rhombohedral SnZnS$_{3}$ [R3c], neutral V$_{Zn}$ defect, 30-atom simulation cell / DFT-PBE / average outward relaxation of the first-neighbor shell around the defect 0.009 Å / largest host-atom relaxation distance 0.189 Å
monoclinic SnSi$_{5}$C$_{6}$ [Cm], neutral V$_{C}$ defect (site 3 of 6), 36-atom simulation cell / DFT (r2SCAN) / average outward relaxation of the first-neighbor shell around the defect -0.037 Å / largest host-atom relaxation distance 0.343 Å
monoclinic ordered LiInSe$_{0.5}$S$_{1.5}$ [C2], neutral Se$_{S}$ defect (site 2 of 2), 48-atom simulation cell / DFT (r2SCAN) / average outward relaxation of the first-neighbor shell around the defect 0.091 Å / largest host-atom relaxation distance 0.137 Å
hexagonal AlScIn$_{2}$O$_{6}$ [P$\bar{6}$m2], neutral V$_{Sc}$ defect, 40-atom simulation cell / DFT-PBEsol / average outward relaxation of the first-neighbor shell around the defect 0.071 Å / largest host-atom relaxation distance 0.536 Å
Pb2SeTe [R-3m], neutral Pb vacancy, 28-atom cell / DFT-PBEsol / average outward relaxation of the first-neighbor shell around the defect 0.040 Å / largest host-atom relaxation distance 0.122 Å
orthorhombic ordered TiTa$_{0.5}$Nb$_{0.5}$Al$_{6}$ [Pmmm], neutral V$_{Al}$ defect (site 1 of 6), 32-atom simulation cell / DFT (r2SCAN) / average outward relaxation of the first-neighbor shell around the defect -0.024 Å / largest host-atom relaxation distance 0.060 Å
Ti4Si3Ge [Fmmm], neutral Ti vacancy (site 1 of 2), 32-atom cell / DFT-PBE / average outward relaxation of the first-neighbor shell around the defect -0.025 Å / largest host-atom relaxation distance 0.176 Å
rhombohedral MoTiC$_{2}$ [R$\bar{3}$m], neutral V$_{C}$ defect, 28-atom simulation cell / DFT (r2SCAN) / average outward relaxation of the first-neighbor shell around the defect 0.122 Å / largest host-atom relaxation distance 0.133 Å
calcite-type MgCO$_{3}$, neutral V$_{C}$ defect, 30-atom simulation cell / DFT-PBEsol / average outward relaxation of the first-neighbor shell around the defect -0.058 Å / largest host-atom relaxation distance 0.059 Å
tetragonal BiY$_{2}$O$_{2}$ [I4/mmm], neutral V$_{Y}$ defect, 25-atom simulation cell / DFT (r2SCAN) / average outward relaxation of the first-neighbor shell around the defect 0.113 Å / largest host-atom relaxation distance 0.336 Å
orthorhombic TaNb$_{2}$ZrSi$_{8}$ [C222], neutral V$_{Si}$ defect (next to 3 Nb, 9 Si and 2 Zr), 36-atom simulation cell / DFT-PBE / average outward relaxation of the first-neighbor shell around the defect -0.031 Å / largest host-atom relaxation distance 0.164 Å
tetragonal Pd$_{2}$SrAsP [I4mm], neutral As$_{P}$ defect, 25-atom simulation cell / DFT (r2SCAN) / average outward relaxation of the first-neighbor shell around the defect 0.167 Å / largest host-atom relaxation distance 0.199 Å
cubic Na$_{2}$O [Fm$\bar{3}$m], neutral V$_{Na}$ defect, 48-atom simulation cell / DFT (r2SCAN) / average outward relaxation of the first-neighbor shell around the defect 0.174 Å / largest host-atom relaxation distance 0.210 Å
rhombohedral ordered In$_{0.5}$Al$_{0.5}$N [R$\bar{3}$m], neutral V$_{In}$ defect, 28-atom supercell, -0.5% in-plane biaxial strain, (0001)-oriented in the ordered crystal's frame / DFT-PBEsol / average outward relaxation of the first-neighbor shell around the defect 0.117 Å / largest host-atom relaxation distance 0.118 Å
marcasite-type OsP$_{2}$, neutral V$_{P}$ defect, 24-atom simulation cell / DFT-PBE / average outward relaxation of the first-neighbor shell around the defect 0.167 Å / largest host-atom relaxation distance 0.317 Å
orthorhombic ordered Sn$_{0.75}$Ge$_{0.25}$O$_{2}$ [Pmmm], neutral V$_{Sn}$ defect (site 2 of 3), 24-atom simulation cell / DFT-PBEsol / average outward relaxation of the first-neighbor shell around the defect 0.023 Å / largest host-atom relaxation distance 0.044 Å